| crystal | space group | system | method | result |
|---|---|---|---|---|
| InTi2N MAX phase | - | uniaxial strain ε = -2.4% along [1-100] | DFT-PBEsol | mean density of states in a window of roughly ±0.2 eV centred on EF 0.502 states/eV per atom; strain energy Es 5.722 meV/atom; uniaxial stress (tension positive) -5.729 GPa |
| Pb2Mg6Se7S | Cm | - | r2SCANh | calculated Eg 1.9 eV |
| Nb10Pb7 | P-31m | -0.8% biaxial strain in the (0001) plane | PET-MAD-S 1.6 (machine-learned potential) | strain energy Es 1.783 meV/atom; average of the two in-plane principal stresses (tension taken as positive) -1.697 GPa |
| CoVGe | Pnma | biaxially strained by +2% in the (100) plane, cell otherwise fixed | DFT (r2SCAN) | mean density of states in a window of roughly ±0.4 eV centred on EF 0.872 states/eV per atom; average of the two in-plane principal stresses (tension taken as positive) 9.014 GPa |